First-principles data

Calculations on the protolytic cleavage of a ligand from RhF$_{6}$ by CH$_{3}$CH(CH$_{3}$)OH yielding Rh(CH$_{3}$CH(CH$_{3}$)O)F$_{5}$ and HF in the gas phase with ωB97X-D3(BJ) yield a length of the first reactant's rhodium–fluorine bond undergoing reaction of 1.81 Å, a MBO(Rh–F) for the reacting bond in the first reactant of 0.90, a Hirshfeld atomic charge on rhodium in reactant 1 of 1.05 e, a reacting H-O bond distance in reactant 2 of 0.96 Å and a Mayer bond order (MBO) of the reactive H–O bond in the second reactant of 0.98.